First-principles data

Q: What does optPBE-vdW give for InSb4Se7 in No. 164?
A: The V/N is 28.2 A^3/atom.

Q: What does r2SCAN give for Ta2W5 in No. 12 ((001) biaxial strain, ε∥ = +3%, ε⊥ = 0)?
A: The mean nearest-neighbor separation is 2.793 Å, the minimum first-shell distance around Ta is 2.819 Å and the longest Ta–neighbour distance in the first coordination sphere is 3.292 Å.

Task: estimate the HSE03 result for Bi8NiRh2Zn in No. 139.
Answer: V/N 25.3 A^3/atom

Q: What does r2SCAN give for InF3 (indium trifluoride) in No. 167 ((0001) biaxial strain, ε∥ = -3%, ε⊥ = 0) (remark: doubtful: the pseudopotential, basis or grid may have caused an error)?
A: The energy difference ΔE with respect to the unstrained lattice is 6.232 meV/atom and the average in-plane normal stress (+ tensile, − compressive) is -1.731 GPa.

Q: What does PBEsol give for CoPtTaZn in No. 216 (remark: not the ground state)?
A: The largest local magnetic moment (spin contribution) is 1.211 Bohr magnetons.

Q: What does HSE06 give for GaAl4PAs4 in R3m?
A: The computed direct gap Eg,dir is 2.306 eV.

Task: estimate the LDA (VWN) result for Hf5Te4 in No. 87.
Answer: near-Fermi-level density of states (DOS, window half-width ≈ 0.2 eV) 0.561 states/eV per atom

Q: What does HISS give for Li3PSe4 (lithium tetraselenophosphate) in No. 31 (-1.6% equibiaxial strain in (010))?
A: The computed band gap is 3.34 eV.